Simulation summary

r2SCAN gives AlRu3SnY (space group P-6m2) a cell parameter a of 5.582 Å and a lattice constant c of 4.034 Å.

SevenNet-l3i5 (machine-learned potential) gives the (110) CoPdV2 surface (space group P4/mmm) (7.4 Å thick layer) an E_surf of 2.38 J/m².